First-principles data

formula; space group; system; functional; remark; highest zone-center phonon frequency [cm-1]
BaNiCu2 intermetallic; R-3m; -; PBEsol; without LO-TO splitting; 244
magnesium molybdenum nitride Mg4Mo2N; I4/mmm; -; PBEsol; without LO-TO splitting; 968
Mo8Cr intermetallic; I4/mmm; -; PBEsol; without LO-TO splitting; 265
Mn3NiSi4; R3; -; SevenNet-0 (machine-learned potential); without LO-TO splitting; 402
Nb4Mo intermetallic; R-3m; -; HSE06; without LO-TO splitting; 228
K2SBr3F3; Fmm2; -; SevenNet-0 (machine-learned potential); "doubtful: it relaxed to a cell whose proportions differ from the given one's by over 8%; without LO-TO splitting"; 509
PtZn7 intermetallic; Fm-3m; -; SevenNet-0 (machine-learned potential); without LO-TO splitting; 183
C10H4Cl4N2O2; C2/c; at 6 GPa; rVV10; without LO-TO splitting; 3162
CoRu3Ni3 intermetallic; Imm2; -; PET-OMat-S (machine-learned potential); without LO-TO splitting; 249
rubidium sodium gold phosphide Rb3NaAu2P2; Pm; -; PET-MAD-S 1.6 (machine-learned potential); without LO-TO splitting; 306
Pd3Ta2S8; P-3m1; -; rVV10; without LO-TO splitting; 461
Ni6PtPd intermetallic; Cm; -; EAM (force field); without LO-TO splitting; 288
gold indium antimonide Au2InSb; P4/mmm; -; SevenNet-l3i5 (machine-learned potential); without LO-TO splitting; 118
GeRuSi; Pnma; -; PET-OMat-S (machine-learned potential); without LO-TO splitting; 397
Pd2CuSn4 intermetallic; C2/m; -; MACE-MPA-0 (machine-learned potential); without LO-TO splitting; 171
yttrium copper telluride YCuTe2; P-3m1; -; AM05+U; without LO-TO splitting; 191
magnesium titanium nitride MgTiN2; I-42d; -; r2SCAN; without LO-TO splitting; 778
cadmium tin sulfide Cd4Sn3S7; Imm2; -; PET-OMAD-S (machine-learned potential); without LO-TO splitting; 243
vanadium niobium tungsten selenide VNb2WSe8; Pmm2; -; rVV10; without LO-TO splitting; 300
scandium niobium arsenide Sc2NbAs3; I4/mmm; -; PET-OMat-S (machine-learned potential); without LO-TO splitting; 259
NpO2F2; R-3m; -; MACE-MPA-0+D3(BJ) (machine-learned potential); without LO-TO splitting; 929
LiTiRhGe; F-43m; -; LDA; without LO-TO splitting; 443
AgCdSbS4; I-4; -; PET-OMat-S+D3(BJ) (machine-learned potential); without LO-TO splitting; 360
Fe2Co2Ni3 intermetallic; Cmmm; -; EAM (force field); without LO-TO splitting; 335